{"formula": "SiO2 on Si(001)", "case": "Si dangling bond (backed by three Si, a centre of the Pb family) near the interface, 0.9 Å into the Si from interface 1, total charge 0, reaction: Si-Cl + H2O → Si-OH + HCl", "xc": "RPBE", "remark": "one path at one site in one model; not checked against measurements", "IS energy vs. isolated neutral passivated site + H2O(g) [eV]": 0.50, "transition state (TS) energy with the non-interacting neutral passivated defect and H2O gas molecule as the reference [eV]": 2.11}